r²SCAN run on (10-1) τ1-Fe3Al3Si2 surface finished: adsorption energy of whole NH3 in r2SCAN = -1.32 eV
r²SCAN run on (001) YCu6Al6 surface (Immm, orthorhombic) finished: adsorption energy of whole NH3 in r2SCAN = -1.22 eV